Relaxed structures from a DFT study of an adlayer of atomic Cl on Rh(100)

They can include metastable forms and reference structures, such as a clean host or a free molecule. Learned potentials proposed many of the starting structures, and made any amorphous part.

A slab (ClRh80), relaxed in rev-vdW-DF2 with the first 48 atoms held:
81
Lattice="10.7803 0 0 0 10.7803 0 0 0 22.5" pbc="T T F"
Rh 0 0 6
Rh 2.695 0 6
Rh 5.39 0 6
Rh 8.085 0 6
Rh 0 2.695 6
Rh 2.695 2.695 6
Rh 5.39 2.695 6
Rh 8.085 2.695 6
Rh 0 5.39 6
Rh 2.695 5.39 6
Rh 5.39 5.39 6
Rh 8.085 5.39 6
Rh 0 8.085 6
Rh 2.695 8.085 6
Rh 5.39 8.085 6
Rh 8.085 8.085 6
Rh 1.347 1.347 7.906
Rh 4.043 1.347 7.906
Rh 6.738 1.347 7.906
Rh 9.433 1.347 7.906
Rh 1.347 4.043 7.906
Rh 4.043 4.043 7.906
Rh 6.738 4.043 7.906
Rh 9.433 4.043 7.906
Rh 1.347 6.738 7.906
Rh 4.043 6.738 7.906
Rh 6.738 6.738 7.906
Rh 9.433 6.738 7.906
Rh 1.347 9.433 7.906
Rh 4.043 9.433 7.906
Rh 6.738 9.433 7.906
Rh 9.433 9.433 7.906
Rh 0 0 9.811
Rh 2.695 0 9.811
Rh 5.39 0 9.811
Rh 8.085 0 9.811
Rh 0 2.695 9.811
Rh 2.695 2.695 9.811
Rh 5.39 2.695 9.811
Rh 8.085 2.695 9.811
Rh 0 5.39 9.811
Rh 2.695 5.39 9.811
Rh 5.39 5.39 9.811
Rh 8.085 5.39 9.811
Rh 0 8.085 9.811
Rh 2.695 8.085 9.811
Rh 5.39 8.085 9.811
Rh 8.085 8.085 9.811
Rh 1.353 1.347 11.73
Rh 4.043 1.347 11.725
Rh 6.732 1.347 11.73
Rh 9.433 1.347 11.737
Rh 1.338 4.033 11.746
Rh 4.043 4.045 11.728
Rh 6.748 4.032 11.746
Rh 9.433 4.048 11.73
Rh 1.351 6.738 11.728
Rh 4.043 6.737 11.727
Rh 6.735 6.738 11.728
Rh 9.433 6.738 11.725
Rh 1.338 9.442 11.746
Rh 4.043 9.43 11.728
Rh 6.747 9.442 11.746
Rh 9.433 9.427 11.73
Rh 0.037 2.732 13.585
Rh 2.715 2.697 13.555
Rh 5.371 2.697 13.555
Rh 8.048 2.732 13.585
Rh 0.002 5.41 13.555
Rh 2.699 5.393 13.556
Rh 5.387 5.393 13.556
Rh 8.083 5.41 13.555
Rh 0.002 8.066 13.555
Rh 2.699 8.082 13.556
Rh 5.387 8.082 13.556
Rh 8.083 8.066 13.555
Rh 0.037 10.743 13.585
Rh 8.048 10.743 13.585
Rh 2.715 10.778 13.555
Rh 5.371 10.778 13.555
Cl 9.433 1.349 15.166

A slab (ClRh80), relaxed in rev-vdW-DF2 with the first 48 atoms held:
81
Lattice="10.7803 0 0 0 10.7803 0 0 0 22.5" pbc="T T F"
Rh 0 0 6
Rh 2.695 0 6
Rh 5.39 0 6
Rh 8.085 0 6
Rh 0 2.695 6
Rh 2.695 2.695 6
Rh 5.39 2.695 6
Rh 8.085 2.695 6
Rh 0 5.39 6
Rh 2.695 5.39 6
Rh 5.39 5.39 6
Rh 8.085 5.39 6
Rh 0 8.085 6
Rh 2.695 8.085 6
Rh 5.39 8.085 6
Rh 8.085 8.085 6
Rh 1.347 1.347 7.906
Rh 4.043 1.347 7.906
Rh 6.738 1.347 7.906
Rh 9.433 1.347 7.906
Rh 1.347 4.043 7.906
Rh 4.043 4.043 7.906
Rh 6.738 4.043 7.906
Rh 9.433 4.043 7.906
Rh 1.347 6.738 7.906
Rh 4.043 6.738 7.906
Rh 6.738 6.738 7.906
Rh 9.433 6.738 7.906
Rh 1.347 9.433 7.906
Rh 4.043 9.433 7.906
Rh 6.738 9.433 7.906
Rh 9.433 9.433 7.906
Rh 0 0 9.811
Rh 2.695 0 9.811
Rh 5.39 0 9.811
Rh 8.085 0 9.811
Rh 0 2.695 9.811
Rh 2.695 2.695 9.811
Rh 5.39 2.695 9.811
Rh 8.085 2.695 9.811
Rh 0 5.39 9.811
Rh 2.695 5.39 9.811
Rh 5.39 5.39 9.811
Rh 8.085 5.39 9.811
Rh 0 8.085 9.811
Rh 2.695 8.085 9.811
Rh 5.39 8.085 9.811
Rh 8.085 8.085 9.811
Rh 4.032 1.338 11.745
Rh 9.443 1.337 11.746
Rh 1.347 1.353 11.73
Rh 6.737 1.35 11.728
Rh 1.347 4.043 11.726
Rh 4.045 4.043 11.728
Rh 6.737 4.043 11.727
Rh 9.43 4.043 11.728
Rh 1.347 6.732 11.73
Rh 4.032 6.747 11.746
Rh 6.737 6.735 11.728
Rh 9.443 6.748 11.746
Rh 1.347 9.433 11.736
Rh 4.048 9.433 11.73
Rh 6.737 9.433 11.726
Rh 9.427 9.433 11.73
Rh 2.73 0.035 13.584
Rh 5.409 0.003 13.555
Rh 8.065 0.003 13.555
Rh 10.744 0.035 13.585
Rh 2.698 2.714 13.555
Rh 5.393 2.698 13.556
Rh 8.081 2.699 13.556
Rh 10.778 2.714 13.555
Rh 2.698 5.371 13.555
Rh 5.393 5.387 13.556
Rh 8.081 5.387 13.556
Rh 10.778 5.371 13.555
Rh 2.73 8.05 13.584
Rh 10.744 8.05 13.585
Rh 5.409 8.083 13.555
Rh 8.065 8.082 13.555
Cl 1.343 9.433 15.166

A slab (ClRh80), relaxed in rev-vdW-DF2 with the first 48 atoms held:
81
Lattice="10.7803 0 0 0 10.7803 0 0 0 22.5" pbc="T T F"
Rh 0 0 6
Rh 2.695 0 6
Rh 5.39 0 6
Rh 8.085 0 6
Rh 0 2.695 6
Rh 2.695 2.695 6
Rh 5.39 2.695 6
Rh 8.085 2.695 6
Rh 0 5.39 6
Rh 2.695 5.39 6
Rh 5.39 5.39 6
Rh 8.085 5.39 6
Rh 0 8.085 6
Rh 2.695 8.085 6
Rh 5.39 8.085 6
Rh 8.085 8.085 6
Rh 1.347 1.347 7.906
Rh 4.043 1.347 7.906
Rh 6.738 1.347 7.906
Rh 9.433 1.347 7.906
Rh 1.347 4.043 7.906
Rh 4.043 4.043 7.906
Rh 6.738 4.043 7.906
Rh 9.433 4.043 7.906
Rh 1.347 6.738 7.906
Rh 4.043 6.738 7.906
Rh 6.738 6.738 7.906
Rh 9.433 6.738 7.906
Rh 1.347 9.433 7.906
Rh 4.043 9.433 7.906
Rh 6.738 9.433 7.906
Rh 9.433 9.433 7.906
Rh 0 0 9.811
Rh 2.695 0 9.811
Rh 5.39 0 9.811
Rh 8.085 0 9.811
Rh 0 2.695 9.811
Rh 2.695 2.695 9.811
Rh 5.39 2.695 9.811
Rh 8.085 2.695 9.811
Rh 0 5.39 9.811
Rh 2.695 5.39 9.811
Rh 5.39 5.39 9.811
Rh 8.085 5.39 9.811
Rh 0 8.085 9.811
Rh 2.695 8.085 9.811
Rh 5.39 8.085 9.811
Rh 8.085 8.085 9.811
Rh 1.347 1.349 11.744
Rh 4.033 1.339 11.741
Rh 6.738 1.348 11.728
Rh 9.442 1.34 11.741
Rh 1.348 4.043 11.728
Rh 4.046 4.04 11.727
Rh 6.738 4.043 11.728
Rh 9.43 4.04 11.727
Rh 1.347 6.737 11.728
Rh 4.045 6.74 11.726
Rh 6.737 6.737 11.728
Rh 9.43 6.74 11.727
Rh 1.348 9.431 11.744
Rh 4.034 9.44 11.741
Rh 6.738 9.432 11.728
Rh 9.442 9.441 11.74
Rh 2.762 0.001 13.627
Rh 5.408 0 13.555
Rh 8.067 0 13.555
Rh 10.714 0.001 13.627
Rh 2.703 2.717 13.551
Rh 5.395 2.697 13.555
Rh 8.08 2.697 13.555
Rh 10.772 2.718 13.551
Rh 0.001 5.389 13.551
Rh 2.695 5.39 13.552
Rh 5.39 5.39 13.553
Rh 8.086 5.39 13.553
Rh 2.704 8.062 13.551
Rh 5.395 8.083 13.555
Rh 8.08 8.083 13.555
Rh 10.771 8.062 13.551
Cl 1.347 10.75 15.517

A slab (Cl4Rh80), relaxed in rev-vdW-DF2 with the first 48 atoms held:
84
Lattice="10.7803 0 0 0 10.7803 0 0 0 22.5" pbc="T T F"
Rh 0 0 6
Rh 2.695 0 6
Rh 5.39 0 6
Rh 8.085 0 6
Rh 0 2.695 6
Rh 2.695 2.695 6
Rh 5.39 2.695 6
Rh 8.085 2.695 6
Rh 0 5.39 6
Rh 2.695 5.39 6
Rh 5.39 5.39 6
Rh 8.085 5.39 6
Rh 0 8.085 6
Rh 2.695 8.085 6
Rh 5.39 8.085 6
Rh 8.085 8.085 6
Rh 1.347 1.347 7.906
Rh 4.043 1.347 7.906
Rh 6.738 1.347 7.906
Rh 9.433 1.347 7.906
Rh 1.347 4.043 7.906
Rh 4.043 4.043 7.906
Rh 6.738 4.043 7.906
Rh 9.433 4.043 7.906
Rh 1.347 6.738 7.906
Rh 4.043 6.738 7.906
Rh 6.738 6.738 7.906
Rh 9.433 6.738 7.906
Rh 1.347 9.433 7.906
Rh 4.043 9.433 7.906
Rh 6.738 9.433 7.906
Rh 9.433 9.433 7.906
Rh 0 0 9.811
Rh 2.695 0 9.811
Rh 5.39 0 9.811
Rh 8.085 0 9.811
Rh 0 2.695 9.811
Rh 2.695 2.695 9.811
Rh 5.39 2.695 9.811
Rh 8.085 2.695 9.811
Rh 0 5.39 9.811
Rh 2.695 5.39 9.811
Rh 5.39 5.39 9.811
Rh 8.085 5.39 9.811
Rh 0 8.085 9.811
Rh 2.695 8.085 9.811
Rh 5.39 8.085 9.811
Rh 8.085 8.085 9.811
Rh 4.043 1.347 11.717
Rh 9.433 1.347 11.717
Rh 1.348 4.043 11.717
Rh 4.043 4.043 11.716
Rh 6.738 4.043 11.717
Rh 9.433 4.043 11.716
Rh 4.043 6.738 11.717
Rh 9.433 6.738 11.717
Rh 1.348 9.433 11.717
Rh 4.043 9.433 11.716
Rh 6.738 9.433 11.717
Rh 9.433 9.433 11.716
Rh 1.348 1.347 11.784
Rh 6.738 1.347 11.784
Rh 1.347 6.737 11.784
Rh 6.738 6.737 11.784
Rh 0.018 0.018 13.579
Rh 2.677 0.018 13.58
Rh 5.408 0.018 13.579
Rh 8.067 0.018 13.58
Rh 0.018 2.677 13.579
Rh 2.677 2.677 13.58
Rh 5.408 2.677 13.579
Rh 8.067 2.677 13.58
Rh 0.018 5.408 13.579
Rh 2.677 5.408 13.58
Rh 5.408 5.408 13.579
Rh 8.068 5.408 13.58
Rh 0.018 8.067 13.579
Rh 2.677 8.067 13.58
Rh 5.409 8.067 13.579
Rh 8.068 8.067 13.58
Cl 4.043 4.043 15.177
Cl 9.433 4.043 15.177
Cl 4.043 9.433 15.176
Cl 9.433 9.433 15.177

A slab (Cl4Rh80), relaxed in rev-vdW-DF2 with the first 48 atoms held:
84
Lattice="10.7803 0 0 0 10.7803 0 0 0 22.5" pbc="T T F"
Rh 0 0 6
Rh 2.695 0 6
Rh 5.39 0 6
Rh 8.085 0 6
Rh 0 2.695 6
Rh 2.695 2.695 6
Rh 5.39 2.695 6
Rh 8.085 2.695 6
Rh 0 5.39 6
Rh 2.695 5.39 6
Rh 5.39 5.39 6
Rh 8.085 5.39 6
Rh 0 8.085 6
Rh 2.695 8.085 6
Rh 5.39 8.085 6
Rh 8.085 8.085 6
Rh 1.347 1.347 7.906
Rh 4.043 1.347 7.906
Rh 6.738 1.347 7.906
Rh 9.433 1.347 7.906
Rh 1.347 4.043 7.906
Rh 4.043 4.043 7.906
Rh 6.738 4.043 7.906
Rh 9.433 4.043 7.906
Rh 1.347 6.738 7.906
Rh 4.043 6.738 7.906
Rh 6.738 6.738 7.906
Rh 9.433 6.738 7.906
Rh 1.347 9.433 7.906
Rh 4.043 9.433 7.906
Rh 6.738 9.433 7.906
Rh 9.433 9.433 7.906
Rh 0 0 9.811
Rh 2.695 0 9.811
Rh 5.39 0 9.811
Rh 8.085 0 9.811
Rh 0 2.695 9.811
Rh 2.695 2.695 9.811
Rh 5.39 2.695 9.811
Rh 8.085 2.695 9.811
Rh 0 5.39 9.811
Rh 2.695 5.39 9.811
Rh 5.39 5.39 9.811
Rh 8.085 5.39 9.811
Rh 0 8.085 9.811
Rh 2.695 8.085 9.811
Rh 5.39 8.085 9.811
Rh 8.085 8.085 9.811
Rh 1.348 1.348 11.712
Rh 4.013 1.348 11.745
Rh 6.738 1.348 11.718
Rh 9.463 1.348 11.745
Rh 1.348 4.043 11.718
Rh 4.072 4.043 11.745
Rh 6.738 4.043 11.712
Rh 9.403 4.043 11.745
Rh 1.348 6.738 11.712
Rh 4.013 6.738 11.745
Rh 6.738 6.738 11.718
Rh 9.463 6.738 11.745
Rh 1.348 9.433 11.718
Rh 4.072 9.433 11.745
Rh 6.738 9.433 11.712
Rh 9.403 9.433 11.745
Rh 2.714 0.018 13.576
Rh 10.762 0.019 13.576
Rh 2.714 2.677 13.577
Rh 5.372 2.714 13.577
Rh 8.104 2.714 13.576
Rh 10.762 2.677 13.577
Rh 2.714 5.408 13.576
Rh 5.372 5.372 13.578
Rh 8.104 5.372 13.577
Rh 10.761 5.409 13.577
Rh 2.714 8.067 13.577
Rh 5.371 8.104 13.576
Rh 8.104 8.104 13.576
Rh 10.762 8.067 13.577
Rh 5.371 10.762 13.577
Rh 8.104 10.762 13.577
Cl 6.738 1.347 15.176
Cl 1.348 4.043 15.176
Cl 6.738 6.738 15.177
Cl 1.348 9.433 15.176

A slab (Cl4Rh80), relaxed in rev-vdW-DF2 with the first 48 atoms held:
84
Lattice="10.7803 0 0 0 10.7803 0 0 0 22.5" pbc="T T F"
Rh 0 0 6
Rh 2.695 0 6
Rh 5.39 0 6
Rh 8.085 0 6
Rh 0 2.695 6
Rh 2.695 2.695 6
Rh 5.39 2.695 6
Rh 8.085 2.695 6
Rh 0 5.39 6
Rh 2.695 5.39 6
Rh 5.39 5.39 6
Rh 8.085 5.39 6
Rh 0 8.085 6
Rh 2.695 8.085 6
Rh 5.39 8.085 6
Rh 8.085 8.085 6
Rh 1.347 1.347 7.906
Rh 4.043 1.347 7.906
Rh 6.738 1.347 7.906
Rh 9.433 1.347 7.906
Rh 1.347 4.043 7.906
Rh 4.043 4.043 7.906
Rh 6.738 4.043 7.906
Rh 9.433 4.043 7.906
Rh 1.347 6.738 7.906
Rh 4.043 6.738 7.906
Rh 6.738 6.738 7.906
Rh 9.433 6.738 7.906
Rh 1.347 9.433 7.906
Rh 4.043 9.433 7.906
Rh 6.738 9.433 7.906
Rh 9.433 9.433 7.906
Rh 0 0 9.811
Rh 2.695 0 9.811
Rh 5.39 0 9.811
Rh 8.085 0 9.811
Rh 0 2.695 9.811
Rh 2.695 2.695 9.811
Rh 5.39 2.695 9.811
Rh 8.085 2.695 9.811
Rh 0 5.39 9.811
Rh 2.695 5.39 9.811
Rh 5.39 5.39 9.811
Rh 8.085 5.39 9.811
Rh 0 8.085 9.811
Rh 2.695 8.085 9.811
Rh 5.39 8.085 9.811
Rh 8.085 8.085 9.811
Rh 1.376 1.344 11.741
Rh 6.709 1.344 11.741
Rh 4.043 1.351 11.723
Rh 9.433 1.35 11.719
Rh 4.043 4.042 11.725
Rh 9.433 4.045 11.716
Rh 1.364 6.746 11.728
Rh 4.043 6.733 11.71
Rh 6.721 6.747 11.728
Rh 9.433 6.735 11.719
Rh 1.319 9.435 11.746
Rh 4.043 9.431 11.721
Rh 6.767 9.435 11.746
Rh 9.433 9.432 11.714
Rh 1.333 4.036 11.761
Rh 6.752 4.035 11.761
Rh 2.708 5.394 13.548
Rh 5.377 5.394 13.548
Rh 2.675 0.015 13.57
Rh 5.41 0.015 13.569
Rh 0.02 2.715 13.579
Rh 2.655 2.71 13.62
Rh 5.43 2.71 13.619
Rh 8.065 2.715 13.579
Rh 0.034 5.373 13.58
Rh 8.052 5.373 13.58
Rh 2.678 8.047 13.578
Rh 5.407 8.047 13.578
Rh 0.02 8.101 13.575
Rh 8.066 8.101 13.576
Rh 0.017 10.763 13.577
Rh 8.069 10.763 13.577
Cl 9.433 1.352 15.177
Cl 9.433 6.73 15.171
Cl 4.043 9.405 15.173
Cl 4.042 2.765 15.531

A slab (Cl4Rh80), relaxed in rev-vdW-DF2 with the first 48 atoms held:
84
Lattice="10.7803 0 0 0 10.7803 0 0 0 22.5" pbc="T T F"
Rh 0 0 6
Rh 2.695 0 6
Rh 5.39 0 6
Rh 8.085 0 6
Rh 0 2.695 6
Rh 2.695 2.695 6
Rh 5.39 2.695 6
Rh 8.085 2.695 6
Rh 0 5.39 6
Rh 2.695 5.39 6
Rh 5.39 5.39 6
Rh 8.085 5.39 6
Rh 0 8.085 6
Rh 2.695 8.085 6
Rh 5.39 8.085 6
Rh 8.085 8.085 6
Rh 1.347 1.347 7.906
Rh 4.043 1.347 7.906
Rh 6.738 1.347 7.906
Rh 9.433 1.347 7.906
Rh 1.347 4.043 7.906
Rh 4.043 4.043 7.906
Rh 6.738 4.043 7.906
Rh 9.433 4.043 7.906
Rh 1.347 6.738 7.906
Rh 4.043 6.738 7.906
Rh 6.738 6.738 7.906
Rh 9.433 6.738 7.906
Rh 1.347 9.433 7.906
Rh 4.043 9.433 7.906
Rh 6.738 9.433 7.906
Rh 9.433 9.433 7.906
Rh 0 0 9.811
Rh 2.695 0 9.811
Rh 5.39 0 9.811
Rh 8.085 0 9.811
Rh 0 2.695 9.811
Rh 2.695 2.695 9.811
Rh 5.39 2.695 9.811
Rh 8.085 2.695 9.811
Rh 0 5.39 9.811
Rh 2.695 5.39 9.811
Rh 5.39 5.39 9.811
Rh 8.085 5.39 9.811
Rh 0 8.085 9.811
Rh 2.695 8.085 9.811
Rh 5.39 8.085 9.811
Rh 8.085 8.085 9.811
Rh 1.348 1.348 11.714
Rh 4.012 1.347 11.747
Rh 6.738 1.347 11.719
Rh 9.463 1.348 11.747
Rh 1.347 4.043 11.719
Rh 4.073 4.043 11.747
Rh 6.738 4.042 11.714
Rh 9.402 4.043 11.747
Rh 1.348 6.738 11.714
Rh 4.013 6.738 11.747
Rh 6.737 6.738 11.719
Rh 9.464 6.738 11.747
Rh 1.347 9.433 11.719
Rh 4.073 9.433 11.747
Rh 6.738 9.433 11.714
Rh 9.402 9.433 11.747
Rh 2.713 0.018 13.579
Rh 10.761 0.018 13.579
Rh 2.713 2.677 13.579
Rh 5.371 2.713 13.579
Rh 8.104 2.713 13.579
Rh 10.761 2.677 13.579
Rh 2.715 5.408 13.579
Rh 5.372 5.372 13.579
Rh 8.104 5.372 13.579
Rh 10.762 5.408 13.579
Rh 2.715 8.067 13.579
Rh 5.372 8.103 13.579
Rh 8.104 8.104 13.579
Rh 10.762 8.067 13.579
Rh 5.371 10.762 13.579
Rh 8.104 10.762 13.579
Cl 6.737 1.348 15.178
Cl 1.348 4.045 15.178
Cl 6.741 6.737 15.177
Cl 1.348 9.431 15.178

A slab (Cl6Rh80), relaxed in rev-vdW-DF2 with the first 48 atoms held:
86
Lattice="10.7803 0 0 0 10.7803 0 0 0 22.5" pbc="T T F"
Rh 0 0 6
Rh 2.695 0 6
Rh 5.39 0 6
Rh 8.085 0 6
Rh 0 2.695 6
Rh 2.695 2.695 6
Rh 5.39 2.695 6
Rh 8.085 2.695 6
Rh 0 5.39 6
Rh 2.695 5.39 6
Rh 5.39 5.39 6
Rh 8.085 5.39 6
Rh 0 8.085 6
Rh 2.695 8.085 6
Rh 5.39 8.085 6
Rh 8.085 8.085 6
Rh 1.347 1.347 7.906
Rh 4.043 1.347 7.906
Rh 6.738 1.347 7.906
Rh 9.433 1.347 7.906
Rh 1.347 4.043 7.906
Rh 4.043 4.043 7.906
Rh 6.738 4.043 7.906
Rh 9.433 4.043 7.906
Rh 1.347 6.738 7.906
Rh 4.043 6.738 7.906
Rh 6.738 6.738 7.906
Rh 9.433 6.738 7.906
Rh 1.347 9.433 7.906
Rh 4.043 9.433 7.906
Rh 6.738 9.433 7.906
Rh 9.433 9.433 7.906
Rh 0 0 9.811
Rh 2.695 0 9.811
Rh 5.39 0 9.811
Rh 8.085 0 9.811
Rh 0 2.695 9.811
Rh 2.695 2.695 9.811
Rh 5.39 2.695 9.811
Rh 8.085 2.695 9.811
Rh 0 5.39 9.811
Rh 2.695 5.39 9.811
Rh 5.39 5.39 9.811
Rh 8.085 5.39 9.811
Rh 0 8.085 9.811
Rh 2.695 8.085 9.811
Rh 5.39 8.085 9.811
Rh 8.085 8.085 9.811
Rh 1.348 1.327 11.75
Rh 6.738 1.327 11.75
Rh 4.043 1.37 11.724
Rh 9.433 1.371 11.724
Rh 1.347 4.034 11.716
Rh 6.738 4.034 11.716
Rh 4.043 6.717 11.702
Rh 9.433 6.718 11.702
Rh 1.348 6.768 11.743
Rh 6.738 6.768 11.743
Rh 1.347 9.444 11.702
Rh 4.043 9.408 11.741
Rh 6.738 9.444 11.702
Rh 9.433 9.408 11.741
Rh 4.043 4.049 11.763
Rh 9.433 4.049 11.764
Rh 0.024 0.036 13.571
Rh 2.671 0.036 13.572
Rh 5.414 0.036 13.571
Rh 8.062 0.036 13.571
Rh 2.738 2.696 13.623
Rh 5.347 2.696 13.623
Rh 8.128 2.696 13.623
Rh 10.738 2.696 13.623
Rh 2.721 5.354 13.572
Rh 5.364 5.354 13.572
Rh 8.111 5.354 13.572
Rh 10.754 5.354 13.572
Rh -0.001 8.086 13.589
Rh 2.696 8.085 13.588
Rh 5.39 8.085 13.589
Rh 8.086 8.086 13.588
Cl 1.347 6.612 15.202
Cl 6.738 6.611 15.202
Cl 4.043 9.595 15.214
Cl 9.433 9.601 15.216
Cl 1.348 2.689 15.535
Cl 6.737 2.688 15.535

A slab (Cl6Rh80), relaxed in rev-vdW-DF2 with the first 48 atoms held:
86
Lattice="10.7803 0 0 0 10.7803 0 0 0 22.5" pbc="T T F"
Rh 0 0 6
Rh 2.695 0 6
Rh 5.39 0 6
Rh 8.085 0 6
Rh 0 2.695 6
Rh 2.695 2.695 6
Rh 5.39 2.695 6
Rh 8.085 2.695 6
Rh 0 5.39 6
Rh 2.695 5.39 6
Rh 5.39 5.39 6
Rh 8.085 5.39 6
Rh 0 8.085 6
Rh 2.695 8.085 6
Rh 5.39 8.085 6
Rh 8.085 8.085 6
Rh 1.347 1.347 7.906
Rh 4.043 1.347 7.906
Rh 6.738 1.347 7.906
Rh 9.433 1.347 7.906
Rh 1.347 4.043 7.906
Rh 4.043 4.043 7.906
Rh 6.738 4.043 7.906
Rh 9.433 4.043 7.906
Rh 1.347 6.738 7.906
Rh 4.043 6.738 7.906
Rh 6.738 6.738 7.906
Rh 9.433 6.738 7.906
Rh 1.347 9.433 7.906
Rh 4.043 9.433 7.906
Rh 6.738 9.433 7.906
Rh 9.433 9.433 7.906
Rh 0 0 9.811
Rh 2.695 0 9.811
Rh 5.39 0 9.811
Rh 8.085 0 9.811
Rh 0 2.695 9.811
Rh 2.695 2.695 9.811
Rh 5.39 2.695 9.811
Rh 8.085 2.695 9.811
Rh 0 5.39 9.811
Rh 2.695 5.39 9.811
Rh 5.39 5.39 9.811
Rh 8.085 5.39 9.811
Rh 0 8.085 9.811
Rh 2.695 8.085 9.811
Rh 5.39 8.085 9.811
Rh 8.085 8.085 9.811
Rh 1.364 1.348 11.701
Rh 6.721 1.348 11.701
Rh 1.316 4.043 11.745
Rh 4.043 4.042 11.701
Rh 6.77 4.043 11.745
Rh 9.433 4.043 11.7
Rh 1.364 6.738 11.701
Rh 6.721 6.738 11.701
Rh 1.316 9.433 11.745
Rh 4.043 9.433 11.701
Rh 6.77 9.433 11.745
Rh 9.433 9.433 11.699
Rh 4.043 1.347 11.774
Rh 9.433 1.348 11.783
Rh 4.043 6.737 11.774
Rh 9.433 6.738 11.783
Rh 2.737 0.027 13.584
Rh 5.348 0.027 13.584
Rh 0.025 2.702 13.599
Rh 2.737 2.667 13.584
Rh 5.348 2.667 13.584
Rh 8.06 2.702 13.599
Rh 0.025 5.384 13.598
Rh 2.737 5.417 13.584
Rh 5.348 5.417 13.584
Rh 8.061 5.384 13.598
Rh 0.025 8.092 13.599
Rh 2.737 8.057 13.584
Rh 5.348 8.058 13.584
Rh 8.061 8.092 13.599
Rh 0.025 10.774 13.598
Rh 8.061 10.774 13.598
Cl 9.433 1.346 15.23
Cl 1.544 4.041 15.224
Cl 6.54 4.041 15.224
Cl 9.433 6.737 15.23
Cl 1.545 9.431 15.225
Cl 6.541 9.431 15.224

A slab (Cl6Rh80), relaxed in rev-vdW-DF2 with the first 48 atoms held:
86
Lattice="10.7803 0 0 0 10.7803 0 0 0 22.5" pbc="T T F"
Rh 0 0 6
Rh 2.695 0 6
Rh 5.39 0 6
Rh 8.085 0 6
Rh 0 2.695 6
Rh 2.695 2.695 6
Rh 5.39 2.695 6
Rh 8.085 2.695 6
Rh 0 5.39 6
Rh 2.695 5.39 6
Rh 5.39 5.39 6
Rh 8.085 5.39 6
Rh 0 8.085 6
Rh 2.695 8.085 6
Rh 5.39 8.085 6
Rh 8.085 8.085 6
Rh 1.347 1.347 7.906
Rh 4.043 1.347 7.906
Rh 6.738 1.347 7.906
Rh 9.433 1.347 7.906
Rh 1.347 4.043 7.906
Rh 4.043 4.043 7.906
Rh 6.738 4.043 7.906
Rh 9.433 4.043 7.906
Rh 1.347 6.738 7.906
Rh 4.043 6.738 7.906
Rh 6.738 6.738 7.906
Rh 9.433 6.738 7.906
Rh 1.347 9.433 7.906
Rh 4.043 9.433 7.906
Rh 6.738 9.433 7.906
Rh 9.433 9.433 7.906
Rh 0 0 9.811
Rh 2.695 0 9.811
Rh 5.39 0 9.811
Rh 8.085 0 9.811
Rh 0 2.695 9.811
Rh 2.695 2.695 9.811
Rh 5.39 2.695 9.811
Rh 8.085 2.695 9.811
Rh 0 5.39 9.811
Rh 2.695 5.39 9.811
Rh 5.39 5.39 9.811
Rh 8.085 5.39 9.811
Rh 0 8.085 9.811
Rh 2.695 8.085 9.811
Rh 5.39 8.085 9.811
Rh 8.085 8.085 9.811
Rh 4.043 1.344 11.715
Rh 9.433 1.345 11.708
Rh 1.372 1.352 11.725
Rh 6.713 1.352 11.725
Rh 1.323 4.039 11.725
Rh 4.042 4.045 11.708
Rh 6.762 4.039 11.725
Rh 9.433 4.046 11.715
Rh 4.043 6.739 11.718
Rh 9.433 6.742 11.728
Rh 4.043 9.428 11.728
Rh 9.433 9.431 11.718
Rh 1.339 6.734 11.764
Rh 6.746 6.734 11.764
Rh 1.356 9.437 11.764
Rh 6.729 9.437 11.764
Rh 0.023 2.705 13.558
Rh 2.671 2.684 13.557
Rh 5.413 2.685 13.558
Rh 8.061 2.706 13.557
Rh 0.036 5.394 13.612
Rh 2.669 5.404 13.561
Rh 5.415 5.403 13.562
Rh 8.047 5.394 13.611
Rh 0.04 8.086 13.617
Rh 2.656 8.084 13.618
Rh 5.431 8.084 13.617
Rh 8.046 8.086 13.618
Rh 0.025 10.767 13.562
Rh 2.658 10.776 13.611
Rh 5.427 10.776 13.612
Rh 8.059 10.767 13.561
Cl 9.429 1.339 15.162
Cl 4.037 4.048 15.162
Cl 4.042 0.381 15.49
Cl 9.43 5.007 15.49
Cl 4.045 7.75 15.5
Cl 9.435 8.418 15.501
